At the mTASK level, hexagonal BrCl2Rb (P63/mmc) shows an electron effective mass of 2.75 electron masses.
At the r²SCAN level, tetragonal CsH2KPd (I4mm) shows an electron effective mass of 0.41 electron masses.
According to r²SCAN, monoclinic KNa2RbS3SeZr (Cm) has an electron effective mass of 0.70 electron masses.
According to r²SCAN, monoclinic Ag2AlBSe2Te2 (C2) has an electron effective mass of 0.17 electron masses.
According to HSE12s+SOC, monoclinic NbO4Tl (P2/c) has an electron effective mass of 0.84 electron masses.
According to r²SCAN, orthorhombic BiCa4NTe (Cmcm) has an electron effective mass of 0.31 electron masses.
At the rVV10 level, monoclinic In2SSe2 (Cm) shows an electron effective mass of 0.07 electron masses.
According to r²SCAN, LuHfSbO6 (P312) has an electron effective mass of 0.44 electron masses.
At the r²SCAN level, tetragonal Ba4IPTe2 (I4/mmm) shows an electron effective mass of 0.37 electron masses.
At the HSE level, tetragonal CdSnTe4Zn2 (I-4) shows an electron effective mass of 0.22 electron masses.
According to GGA-PBEsol, BaPbSnO4 (Cmcm) has an electron effective mass of 0.47 electron masses.
According to r²SCAN, orthorhombic ordered Sc0.875Ga0.125N (Cmmm) (remark: doubtful) has an electron effective mass of 0.28 electron masses.
According to r²SCAN, Cd3SeSTe (C2221) has an electron effective mass of 0.10 electron masses.
According to GGA-PBEsol, Ca4SeTe3 (Cmmm) (remark: doubtful) has an electron effective mass of 0.34 electron masses.
According to optB88-vdW, trigonal Hf2S2Se4Zr (P-3m1) (remark: doubtful: the gap is so narrow that the bands may be inverted) has an electron effective mass of 0.46 electron masses.
According to HISS+SOC, tetragonal AuI2Na3 (I4/mmm) has an electron effective mass of 0.57 electron masses.